Computed values

C<sub>5</sub>Mo<sub>2</sub>Si<sub>2</sub>Ta (P3m1, #156)
functional: r2SCAN+SOC
V/N: 12.1 Å^3/atom

Ag2CdSiSeTe3 (Cm), -1.2% biaxial strain in the (100) plane
functional: DFT-r2SCAN
V/N: 29.6 Å^3/atom